First-principles data

* wurtzite GaN co-doped with Li (2.08% of cation sites) and Ti (4.17% of cation sites), fully relaxed, single Ga$_{45}$Ti$_2$LiN$_{48}$ SQS: HSE06 (remark: not checked against measurements) static relative permittivity ε$_r$ normal to c at constant strain 9.67, κ$_{33}$ (static, fixed strain) 10.92
* hydroxylated monoclinic HfO2(-111), with 2.3 terminal OH and 2.3 bridging OH per nm², after adsorbing 0.8 HF per nm², 1.31 nm² cell: r2SCAN+rVV10 shift of the vacuum level from the unmodified surface, relative to the potential deep in the slab 0.00 eV
* amorphous In-Ga oxide (In:Ga = 1:1), O atom (bonded to 1 In and 2 Ga; 3.84 Å from the defect) at an O vacancy holding two H (charge +2; as one H on metal and a hydroxyl; the missing O was bonded to 1 In and 2 Ga; nearest metals Ga at 1.6 Å, In at 2.1 Å, Ga at 2.7 Å, Ga at 3.0 Å and In at 3.2 Å): LAK on r2SCAN geometries (remark: such values missed their lab check; a learned potential made the glass) ¹⁷O quadrupole coupling C_Q (eQV_zz/h) 4.36 MHz
* transition state of the gas-phase reaction MoH2Cp2 + Si(OH)(NH2)3 → MoH(OSi(NH2)3)Cp2 + H2, singlet path; second reactant: a molecular model of a silanol on nitride; surface modeled: silicon nitride: ωB97X-D3(BJ) imaginary frequency magnitude 654 1/cm, Mo–H bond length (additional bond between the reactants) 2.35 Å, Mayer bond order of the additional Mo–H bond between the two reactants 0.19, Σq_Hirshfeld (atoms of reactant 1) 0.51 e
* 4H-SiC, F in an interstitial position complexed with F in an interstitial position, 4H polytype, charge 0, C1 symmetry, local vibrational mode: the 2nd highest of 2, in a phonon gap: HSE06 at r2SCAN's lattice (remark: its lab check passed, but had no case like this) harm. freq. 676 1/cm
* H adatom on Rh(111) precovered with 6.0 Cl atoms per nm², slab cell with a surface area of 1.01 nm²: rev-vdW-DF2 Bader net charge Q$_{ads}$ -0.13 e, Δφ on adsorption 0.00 eV, upper end of the adsorbate's harmonic vibrational spectrum 1181 1/cm
* decomposition of surface-bound CH$_3$CH(CH$_3$)O to surface-bound CH$_3$C(CH$_3$)O and hydrogen adatom on Ni(111): rev-vdW-DF2 (remark: not checked against measurements) reaction energy for separately adsorbed reactants and products 0.26 eV
* Cl-terminated Ge(111) (one Cl per surface Ge atom), recoil ejection of Cl from the surface, 1.25 nm² slab at 0 K, outermost Cl with 1 bond to substrate Ge, launched at 3.943 eV along the outward normal, single run: r2SCAN molecular dynamics highest force resisting the escape of Cl from the surface 2.52 eV/Å, vertical distance risen by Cl at the point of strongest force 0.49 Å, trajectory angle to the surface normal upon detachment of the chlorine 1 deg, kinetic energy of the outgoing chlorine atom transverse to the surface normal as it comes free 0.00 eV, slab KE as Cl clears the surface 0.37 eV, maximum atomic displacement in the slab as the Cl atom clears the surface 0.66 Å
* decomposition of surface-bound CH$_2$CC to surface-bound CHCC and hydrogen adatom on Ru(0001): optB88-vdW//rev-vdW-DF2 (remark: the same calculation in rev-vdW-DF2 missed its lab check) E$_a$ from the adsorbed reactant 0.77 eV
* SiO$_2$(101) (α-cristobalite, 4.9 OCH$_3$/nm²), band of the umbrella of CH3 bonded to O (mixed with the antisymmetric deformation of CH3 bonded to O; 8 modes per cell), 1.6 nm² per periodic cell: PBEsol (remark: not checked against measurements; rough, from few k-points) IR intensity per cell summed over both in-plane directions 1.3 km/mol
* amorphous In2O3, O atom (neighbours In at 2.07 Å (which has 4 O), In at 2.13 Å (4 O), In at 2.26 Å (5 O), In at 2.29 Å (5 O); 3.95 Å from the defect) at an O vacancy (charge +2; the missing O was bonded to 4 In; nearest metals In at 2.2 Å, In at 2.3 Å, In at 2.3 Å, In at 2.7 Å and In at 3.6 Å): HSE06 ΔSCF on r2SCAN geometries (remark: not checked against measurements; a learned potential made the glass; includes a lasting rearrangement of the glass; without the cell's charged background, about 0.2 eV higher per unit of positive charge) O 1s XPS binding energy shift vs. the mean over O atoms in the defect-free film 1.10 eV
* aqueous conversion of [Ba(C3H2O4)(H2O)6] (distorted dodecahedral, singlet, ligand bound by 2 carboxyl O) to [Ba(C3H2O4)(H2O)7] (square antiprismatic, singlet, ligand bound by 1 carboxyl O), balanced by liquid water; ligand, in any protonation state: malonate: r2SCAN-D4/SMD//B3LYP-D4 with no outer waters (remark: not checked against measurements) standard Gibbs free energy change at 25 °C 4.2 kJ/mol
* free-standing (100) slab of polar orthorhombic (Pca21) Hf$_{0.5}$Zr$_{0.5}$O$_2$ with 6 cation layers, spontaneous polarization along c, Hf/Zr/Hf/Zr plane sequence, top and bottom surfaces each with 4 H$_2$O added per 26 Å²: r2SCAN+rVV10 (remark: the same calculation in HSE06 missed its lab check; some molecules are loosely bound and turn easily; sensitive to the arrangement of H; the k-mesh can miss a band edge) ionisation energy from the bulk band edge (polarisation's positive face) 5.53 eV, depth of the bulk valence band maximum below the vacuum level of the negative polar face 5.80 eV
* HfSiO4 [I41/amd], vacancy of Si, charge -1, spin 1/2, about C1 symmetry, nucleus: Hf with 8 O at 2.08 to 2.26 Å, 3.08 Å from the atom with the most spin: DD-PBE0 on HSE06 geometries (remark: the isotropic part lacks core polarization) isotropic component of the ¹⁷⁷Hf hyperfine tensor -4.61 MHz, axial hyperfine constant b of hafnium-177 with A∥ = a + 2b 0.53 MHz
* gas-phase SO$_2$H$_2$ fragmenting into HSO$_2$ and atomic hydrogen: r2SCAN-D4//ωB97X-D3(BJ) (remark: not checked against measurements) energy required to break the bond at T = 0 K 2.77 eV
* diffusion of the interstitial O along the coincidence interface of Al3Sc(111) with Ti-terminated TiN(111), periodic interface cell with 1:4 surface cells, 0° between the lattices, TiN strain -3.4% × -3.4%: RPBE (remark: the same calculation in r2SCAN missed its lab check; an idealized interface) segregation energy referenced to the identical defect in bulk Al$_3$Sc (negative values favor segregation) -0.38 eV
* adsorbate-free AlN(10-10), reaction Mg(C5H5)2(g) → MgC5H5* + C5H5* (dissociative adsorption; MgC5H5 goes to the N atom and C5H5 to the Al atom) at two bonded surface atoms (bare Al and bare N), in-plane supercell area 1.23 nm²: r2SCAN+rVV10 (remark: crowded by its periodic images) ΔZPE_ads before reaction -0.01 eV
* a free-standing (100) film of 8 cation layers cut from tetragonal (P42/nmc) ZrO2, indexed on a 3.6 × 3.6 × 5.2 Å cell, with 1 × (3 O replaced by 2 N) on each face per 37 Å² cell: r2SCAN+rVV10 (remark: not checked against measurements; it may have no barrier to the lower form; only metastable) specific surface energy (mean of both faces, relative to the crystal and free NH3 and H2O at 0 K) 3.73 J/m^2, E$_{rel}$ w.r.t. bulk monoclinic P21/c, NH$_3$(g) and H$_2$O(g) at 0 K 1149.7 meV per cation, E − E$_{min}$ (E$_{min}$: lowest energy found for this film) 9 meV per cation, magnitude of the vacuum potential step across the slab 0.00 eV
* InGaZnO4 [P2/m], P on O's site, Ga and Zn ordered in rows, charge 0, spin 1/2, on the O site with 2 Ga and 2 Zn at a mean 2.03 Å, about Cs symmetry, nucleus: P with 2 Ga at 2.21 Å and 2 Zn at 2.22 to 2.42 Å, part of the defect and with the most spin: r2SCAN on HSE06 geometries (remark: this charge is never the stable one) net spin within the atom's Voronoi cell 0.551 electrons
* the gas-phase dissociative ionization e⁻ + ZrOF → ZrO⁺ + F + 2 e⁻: r2SCAN-D4//ωB97X-D3(BJ) (remark: not checked against measurements) thermodynamic energy threshold E$_{thr}$ at 0 K 13.18 eV
* reaction MoH2(cyclo[C(CHCH3)CHCHCHCH])(EtCp)* → MoH2(EtCp)* + cyclo[C(CHCH3)CHCHCHCH]* on Mo(110): RPBE//rev-vdW-DF2 (remark: this method puts whole depositions too far uphill) reaction energy for separately adsorbed reactants and products -0.69 eV
* O-deficient orthorhombic Pca2_1 ZrO$_2$ with uncompensated vacancies on 4.69% of the O sites, fully relaxed Zr$_{32}$O$_{61}$ supercell, single-domain, x_1 along the long axis and x_3 along P, with P referenced to fluorite: PBEsol (remark: not checked against measurements) d$_{33}$ -5.8 pm/V, d$_{31}$ -0.7 pm/V, d$_{32}$ -2.7 pm/V, d$_{15}$ -2.6 pm/V, d$_{24}$ 9.2 pm/V, clamped-film piezoelectric coefficient d33,f along c -7.02 pm/V
* outdiffusion of atomic oxygen at the nickel/silicon-terminated NiSi(111) surface, axes b < a < c, the most weakly bound atom of an adsorbed layer of 5.2 O atoms/nm² (4 per cell), with the others left on the surface, from its most stable site 2.15 to 4.3 Å deep to that up to 2.15 Å deep: RPBE + harmonic transition-state theory on rescaled rev-vdW-DF2 geometries and vibrations (remark: not checked against measurements; the layer reconstructs the surface, and other reconstructions may be lower; a lower route may have been missed) log₁₀[k(200 °C)/s⁻¹] 3.2, log₁₀[k(300 °C)/s⁻¹] 5.0, log₁₀[k(400 °C)/s⁻¹] 6.2
* product complex for the gas-phase ligand-exchange reaction Al(C$_2$H$_5$)$_3$ + SiH$_2$Cl$_2$ → Al(C$_2$H$_5$)$_2$Cl + SiH$_2$ClCH$_2$CH$_3$, spin singlet: PBE0-D3(BJ)//ωB97X-D3(BJ) (remark: not checked against measurements) ΔH_298 with respect to the isolated reactants -140.6 kJ/mol
* the reaction Ta(CH3O)2N* → Ta(CH3O)N* + CH3O* on N-terminated ε-TaN(10-11): rev-vdW-DF2 (remark: this method missed its lab check; an earlier saddle may be higher) E$_a$ from the adsorbed reactant 0.91 eV
* dissociative electron attachment to gas-phase ZrCl(NH$_2$) yielding Cl⁻ and Zr(NH$_2$): r2SCAN-D4//ωB97X-D3(BJ) (remark: not checked against measurements; a ground state's spin is unsure) thermodynamic energy threshold E$_{thr}$ at 0 K 1.84 eV
* an isolated pair of neutral Al and Zr atoms, lowest electronic state found, relative to the separate atoms: scalar-relativistic Hartree-Fock (remark: not checked against measurements) interatomic potential at 1.1 Å 74.28 eV, interatomic potential at 1.2 Å 50.22 eV, interatomic potential at 1.3 Å 33.81 eV, interatomic potential at 1.4 Å 22.92 eV, interatomic potential at 1.5 Å 15.72 eV, interatomic potential at 1.6 Å 10.95 eV
* the CsCl-type RuAl(110) / 6 atomic planes of rock-salt TiN(001) / CsCl-type RuAl(110) junction, listed from the bottom up, matched at 7:10:7 surface cells, strained by up to 0.9%, each crystal's close-packed rows turned from the last one's by 9° then 9°: r2SCAN (remark: an idealized interface) net QTAIM charge per unit area of the lower RuAl -1.5 e/nm², net Bader charge per unit area of the TiN 2.9 e/nm², net Bader charge per unit area of the upper RuAl -1.5 e/nm²
* interstitial O near the interfaces of HfO$_2$ over SiO$_2$ on Si(001), 1.1 Å into the amorphous SiO2 from interface 1, the upper (001) face of Si against SiO2, bonded to 2 Si at charge 0, bonded to 2 Si at charge -2, Fermi level at the VBM of Si, against O2 molecules: r2SCAN (remark: one site in one model; the defect moves or rebonds away from this site; not converged with the cell's size; not checked against measurements) defect formation energy in charge state 0 -3.94 eV
* Mo on Nb's site in amorphous Ni60Nb40, mean over sites: r2SCAN (remark: not checked against measurements; a learned potential made the glass; only 2 sites gave a value) E$_{sub}$ (vs. bulk Mo and bulk Nb) 0.48 eV
* Ta-doped monoclinic HfO$_2$ (P21/c) with 12.5% of cation sites doped and charge-compensating cation vacancies on 3.12% of cation sites, fully relaxed, single Hf$_{27}$Ta$_4$O$_{64}$ SQS: r2SCAN (remark: not checked against measurements) computed VBM–CBM gap (counting any defect levels) 4.08 eV
* nitrogen vacancy near the Si$_4$O$_5$N$_2$/Si(001) interface, 0.4 Å into the amorphous Si$_4$O$_5$N$_2$ from interface 1, site bonded to 3 Si, E$_F$ at the VBM of Si, vs. N$_2$ molecules: r2SCAN (remark: one site in one model; the defect moves or rebonds away from this site; not checked against measurements) defect formation energy in charge state +1 3.28 eV